Within RPBE//r2SCAN+rVV10, the etch step (*N)SiF3 + H2O(g) + H2O(g) → *NH + H2O(g) + SiF3(OH)(g) (H2O breaking the last Si-N back bond, with a second H2O as the proton's relay; once the site has reacted with 2 HF; the site also has a dative bond) on β-Si3N4 (0001) slab with 6.0 surface NH2 and 6.0 surface NH per square nanometer (surface unit cell of 1.50 nm²) (remark: r2SCAN+rVV10 missed its lab check on barriers; a higher saddle may lie on the way; other bonds change too; the by-product is still bonded; the reference surface relaxed to a lower form) is found to have an ETS − E_products(ads) of 1.82 eV and a maximum energy climb along the path through desorption, from any state to a later one of 1.38 eV. a Si dangling bond (backed by two Si and one Ge) near the interface of HfO2/SiO2 on Si0.75Ge0.25(001) strained to Si (0.4 Å into the Si0.75Ge0.25 from interface 1, the upper (001) face of Si0.75Ge0.25 against SiO2, total charge +1, reaction: Si-H + H in a bond of the channel → bare Si + H2) was studied in HISS (remark: one path at one site in one model; the same calculation in HSE06 missed its lab check), where its activation energy for the reverse reaction, Ea,r equals 0.59 eV. The ligand transfer F* + HBr → Br* + HF, which hands Br to a top Zn atom (originally bonded to 4 F and 1 O) on fluorinated wurtzite ZnO(10-10), with 11.9 F per nm² (1.34 nm² cell) was studied in ωB97M-V//r2SCAN+rVV10 (remark: r2SCAN+rVV10 missed its lab check on barriers; a higher saddle may lie on the way; the saddle covers only a later part of the step; the saddle covers only part of the step; the surface is metastable, as it has a lower form), where its ETS − E_products(ads) equals 0.65 eV. a dangling bond of Si3≡Si• type near the Si(001)/Al2O3 interface (0.5 Å into the Si from interface 2, the lower (001) face of Si against Al2O3, total charge 0, reaction: Si• + HF → Si-F + H) was studied in HISS (remark: one path at one site in one model; the released atom ends up bonded, not free; an end point may not be fully relaxed; more than one step, with one saddle converged; the path dips below its end; the products have a lower arrangement; not checked against measurements), where its activation energy for the reverse reaction, Ea,r equals 0.73 eV. Within RPBE//r2SCAN+rVV10, the etch step *MoF2 + *F → MoF3(g) (the Mo is an adatom, and takes F from the terrace) on Mo(110) with 0.9 F per nm² on its terrace (1.12 nm² cell) (remark: not checked against measurements; a structure isn't fully relaxed; its electronic state is in doubt) is found to have an ETS − E_products(ads) of 0.04 eV. Within HSE06-D3(BJ)//r2SCAN+rVV10, the reaction O-H* + Mo(NtBu)2(NMe2)2 → O-Mo(NtBu)2(NMe2)* + HNMe2 (first ligand exchange) on hydroxylated α-Al2O3(0001), with 15.3 bridging OH per nm² (1.37 nm² cell) (remark: r2SCAN+rVV10 missed its lab check on barriers; other bonds change too) is found to have a barrier for the back reaction of the adsorbed products of 0.40 eV. Within RPBE//r2SCAN+rVV10, the etch step PF3(g) → F (on 3 Sr and 1 Ti) + PF2 (on 1 O and 2 Sr) (PF3 breaking its P-F bond) on tetragonal SrTiO3(001) exposing a bare SrO surface plane (surface unit cell of 1.21 nm²) (remark: not checked against measurements; the path starts from an adduct; the saddle covers only a later part of the step; the saddle covers only part of the step; the saddle may be that of another motion) is found to have a backward reaction barrier of 0.18 eV. Within r²SCAN, a Ga dangling bond (backed by three N) near the interface of SiO2 on the polar faces of Al0.25Ga0.75N (0.6 Å into the Al0.25Ga0.75N from interface 1, the metal face, (0001), of Al0.25Ga0.75N against SiO2, total charge +1, reaction: Ga-H + H on an anion → bare Ga + H2) (remark: one path at one site in one model; not checked against measurements) is found to have an activation energy for the reverse reaction, Ea,r of 0.07 eV. Within HSE, regular O atom near the a-Al2O3/a-InGaZn4O7 interface (6.4 Å into the amorphous InGaZn4O7 from interface 1, total charge +1, reaction: O-H → H on another O, sought towards the channel's middle) (remark: one path at one site in one model; the products have a lower arrangement; not checked against measurements) is found to have an activation energy for the reverse reaction, Ea,r of 0.39 eV and an energy change of the reaction (products minus reactants) of 0.17 eV. Within RPBE, a Ga dangling bond (backed by three As) near the interface of HfO2 on GaAs(110) (1.0 Å into the GaAs from interface 1, the upper (110) face of GaAs against HfO2, total charge 0, reaction: Ga• + H2 → Ga-H + H) (remark: one path at one site in one model; the H2 is bound to the site; the released atom ends up bonded, not free; the products have a lower arrangement; not checked against measurements) is found to have an activation energy for the reverse reaction, Ea,r of 0.37 eV and an energy change of the reaction (products minus reactants) of 0.33 eV. Within RPBE, a two-Si-backed N dangling-bond trap near the Si3N4-on-Si(001) interface (3.3 Å into the amorphous Si3N4 from interface 1, total charge 0, reaction: N• + H2 → N-H + H) (remark: one path at one site in one model; an end point may not be fully relaxed; more than one step, with one saddle converged; not checked against measurements) is found to have an activation energy for the reverse reaction, Ea,r of 0.19 eV. a near-interface Ga dangling bond with three N back-bonds at Al2O3/Al0.25Ga0.75N(0001) (0.9 Å into the Al0.25Ga0.75N from interface 1, the Ga face, (0001), of Al0.25Ga0.75N against Al2O3, total charge 0, reaction: Ga• + NH3 → Ga-NH2 + H) was studied in r²SCAN (remark: one path at one site in one model; the released atom ends up bonded, not free; not checked against measurements), where its activation energy for the reverse reaction, Ea,r equals 0.38 eV. oxygen vacancy near the a-Al2O3/a-InGaZnO4 interface (2.0 Å into the amorphous Al2O3 from interface 2, total charge +2, reaction: H in the O vacancy + H on a nearby anion → the vacancy + H2) was studied in HISS (remark: one path at one site in one model; may include a change elsewhere in the stack; not checked against measurements), where its activation energy for the reverse reaction, Ea,r equals 0.84 eV. The reaction O-SiH(NMe2)2* → O-SiH(NMeCH2)* + HNMe2 (hydrogen transfer between ligands; following O-H* + SiH(NMe2)3 → O-SiH(NMe2)2* + HNMe2; the grafted Si is bonded to one O of the surface) on α-cristobalite SiO2(101) with 4.9 single silanols per nm² (1.63 nm² cell) was studied in ωB97M-V//r2SCAN+rVV10 (remark: not checked against measurements; a lower path may exist; other bonds change too), where its barrier for the back reaction of the adsorbed products equals 1.25 eV. a Si dangling bond (backed by two O and one Si) near the interface of SiO2 on Si(001) (model 2) (0.9 Å into the amorphous SiO2 from interface 1, total charge 0, reaction: Si• + H2O → Si-OH + H) was studied in r2SCAN+rVV10 (remark: one path at one site in one model; the bonds that change differ from those named; not checked against measurements), where its activation energy for the reverse reaction, Ea,r equals 0.53 eV. oxygen vacancy near the a-HfO2/a-In3GaZn2O8 interface (1.2 Å into the amorphous In3GaZn2O8 from interface 1, total charge +2, reaction: H in the O vacancy + H on a nearby anion → the vacancy + H2) was studied in HISS (remark: one path at one site in one model; the H2 is bound to the site; the end is hardly a minimum; not checked against measurements), where its activation energy for the reverse reaction, Ea,r equals 0.04 eV and its energy change of the reaction (products minus reactants) equals 2.70 eV. Within HSE, an O vacancy near the interface of orthorhombic Hf0.5Zr0.5O2(100) on amorphous SiO2 (0.7 Å into the orthorhombic Hf0.5Zr0.5O2 from interface 1, total charge 0, reaction: the O vacancy + H2 → 2 H on its cations) (remark: one path at one site in one model; the H2 is bound to the site; a doubtful saddle; no saddle lies above both ends; more than one step, with one saddle converged; not checked against measurements) is found to have an activation energy for the reverse reaction, Ea,r of 2.05 eV. Within rev-vdW-DF2//r2SCAN+rVV10, the etch step *GaCl2 + HF(g) → *GaCl2-F + H (on 1 N) (HF splitting its H-F bond) on GaN(0001), with three Cl for every four top Ga atoms (surface unit cell of 1.05 nm²) (remark: not checked against measurements; a barrierless path may exist; a higher saddle may lie on the way; other bonds change too; the polar slab has an unscreened field; the product isn't quite the equation's; the saddle covers only a later part of the step; the saddle covers only part of the step) is found to have a backward reaction barrier of 0.54 eV. regular gallium-oxygen bond near the interface of amorphous Al2O3 on amorphous In3GaZn2O8 (0.4 Å into the amorphous Al2O3 from interface 1, total charge 0, reaction: Ga-O + NH3 → Ga-NH2 + H-O) was studied in RPBE (remark: one path at one site in one model; a doubtful saddle; no saddle lies above both ends; the products have a lower arrangement; not checked against measurements), where its activation energy for the reverse reaction, Ea,r equals 0.00 eV. Within RPBE, a regular Hf-O bond near the interface of amorphous HfO2 on amorphous InGa3Zn2O8 (3.0 Å into the amorphous HfO2 from interface 1, total charge 0, reaction: Hf-O + H2 → Hf-H + H-O) (remark: one path at one site in one model; the products have a lower arrangement; not checked against measurements) is found to have an activation energy for the reverse reaction, Ea,r of 0.27 eV. Within HSE06-D3(BJ)//r2SCAN+rVV10 with a ωB97M-V cluster correction, the etch step (*Si)Ge(OH)3 + H2O(g) → *SiH + Ge(OH)4(g) (H2O breaking the last Ge-Si back bond; once the site has reacted with 2 H2O) on Si0.5Ge0.5(100)-(2×1), with one H on each dimer atom (at the Ge that starts bonded to O at 1.78, O at 1.79, O at 1.80 and Si at 2.39 Å, whose 2.39 Å bond breaks, 1.22 nm² cell) (remark: r2SCAN+rVV10 missed its lab check on barriers; a higher saddle may lie on the way; may include the relief of strain in an etched pit; one random arrangement of the alloy; the saddle covers only part of the step) is found to have a transition-state energy relative to the adsorbed products of 1.93 eV. Within HSE06-D3(BJ)//r2SCAN+rVV10, the reaction C2H5* → H* + C2H4(g) (β-hydride elimination; the group's β H atom goes to a surface Ga atom that is two bonds from its site) at the two atoms of one dimer (Ga-C2H5 and bare As) on otherwise clean GaAs(001)-c(4×4)α (at the center dimer of a dimer block, 1.28 nm² supercell) (remark: not checked against measurements; a lower path may exist) is found to have a barrier for the back reaction of the adsorbed products of 0.59 eV. Within HSE, Ge dangling bond back-bonded to two Ge and one O near the Al2O3/Ge(001) interface (0.3 Å into the Ge from interface 2, the lower (001) face of Ge against Al2O3, total charge 0, reaction: Ge• + H2 → Ge-H + H) (remark: one path at one site in one model; the released atom ends up bonded, not free; an end point may not be fully relaxed; more than one step, with one saddle converged; not checked against measurements) is found to have an activation energy for the reverse reaction, Ea,r of 0.72 eV. Within RPBE, oxygen vacancy near the a-HfO2/a-InGaZnO4 interface (0.5 Å into the amorphous InGaZnO4 from interface 2, total charge 0, reaction: the O vacancy + H2 → 2 H on its cations) (remark: one path at one site in one model; the H2 is bound to the site; not checked against measurements) is found to have an activation energy for the reverse reaction, Ea,r of 0.39 eV. Within HISS, a trivalent carbon defect bonded to three silicon atoms near the interface of SiO2 on the polar faces of 4H-SiC (0.8 Å into the 4H-SiC from interface 2, the C face, (000-1), of 4H-SiC against SiO2, total charge 0, reaction: C• + H2O → C-OH + H) (remark: one path at one site in one model; the released atom ends up bonded, not free; an end point may not be fully relaxed; not checked against measurements) is found to have an activation energy for the reverse reaction, Ea,r of 1.06 eV. an Ga3≡N• dangling bond near the Si3N4/polar GaN interfaces (0.9 Å into the GaN from interface 2, the N face, (000-1), of GaN against Si3N4, total charge 0, reaction: N• + H2 → N-H + H) was studied in HSE (remark: one path at one site in one model; the released atom ends up bonded, not free; an end point may not be fully relaxed; more than one step, with one saddle converged; the path dips below its end; not checked against measurements), where its activation energy for the reverse reaction, Ea,r equals 0.96 eV. The etch step *AlF2 + HF(g) → *AlF2-F + H (on 1 N) (HF splitting its H-F bond) on AlN(0001), with three F for every four top Al atoms (1.00 nm² supercell) was studied in HSE06-D3(BJ)//r2SCAN+rVV10 (remark: not checked against measurements; other bonds change too; the polar slab has an unscreened field; the product isn't quite the equation's), where its ΔE‡_rev equals 0.84 eV. Within r²SCAN, a near-interfacial In DB backed by one O and two P in the HfO2/InP(001) heterostructure (In-terminated substrate) (0.9 Å into the InP from interface 2, the lower cation-terminated (001) face of InP against HfO2, total charge +1, reaction: In-H + H in a bond of the channel → bare In + H2) (remark: one path at one site in one model; the bonds that change differ from those named; the products have a lower arrangement; not checked against measurements) is found to have an activation energy for the reverse reaction, Ea,r of 1.16 eV. an N dangling bond (backed by two Si) near the interface of Si3N4 on the polar faces of Al0.25Ga0.75N (3.3 Å into the amorphous Si3N4 from interface 2, the N face, (000-1), of Al0.25Ga0.75N against Si3N4, total charge 0, reaction: N• + H2 → N-H + H) was studied in HSE (remark: one path at one site in one model; the released atom ends up bonded, not free; an end point may not be fully relaxed; more than one step, with one saddle converged; the path dips below its end; not checked against measurements), where its activation energy for the reverse reaction, Ea,r equals 1.93 eV. Within HSE06-D3(BJ)//r2SCAN+rVV10 with a ωB97M-V cluster correction, the etch step (*Si)2(*SiCl)SiCl + Br2(g) → (*Si)2SiBrCl + *SiBrCl (Br2 breaking the Si-Si dimer bond) on Si(100)-(2×1), with one Cl on each dimer atom (1.18 nm² cell) (remark: r2SCAN+rVV10 missed its lab check on barriers; a ligand bridges two atoms, which the equation doesn't show; a lower path may exist) is found to have a ΔE‡_rev of 1.37 eV. The etch step F2(g) → F (near the surface, with no covalent bond to it) + F (on 1 B) (F2 breaking its F-F bond) on monolayer h-BN (1.35 nm² supercell) was studied in RPBE//r2SCAN+rVV10 (remark: not checked against measurements; a spin crossing wasn't calculated; a structure isn't fully relaxed), where its ΔE‡_rev equals 0.20 eV. Within HISS, an O vacancy near the interface of amorphous SiO2 on amorphous InGaZnO4 (model 2) (0.5 Å into the amorphous SiO2 from interface 2, total charge +1, reaction: H in the O vacancy → the vacancy + H on a nearby anion) (remark: one path at one site in one model; the products have a lower arrangement; the end differs between HSE06 and r2SCAN; not checked against measurements) is found to have an activation energy for the reverse reaction, Ea,r of 0.87 eV and an energy change of the reaction (products minus reactants) of 2.16 eV.